PBE predicts that GeSc2Se4 (I-4m2) has an enthalpy of formation of -1.19 eV per atom.

r2SCAN predicts that Nb_{Os} in marcasite-type OsSb2 (sublattice concentration 1/8) has a calculated energy gap between occupied and unoccupied states of 0.000 eV.

PET-OMat-S (machine-learned potential) predicts that ordered AlAs0.75Sb0.25 (Cm) has a cell volume per atom of 25.1 A^3/atom.

PBE predicts that Na_{Li} in AlLiK2H6 (R-3m) (sublattice concentration 1/4) has an a-axis lattice constant of 5.654 Å, a lattice constant c of 27.91 Å, a ⟨d_NN⟩ (dopant site, 6-fold coordination) of 2.212 Å and a ΔV_atom/V_atom of 3.540 %.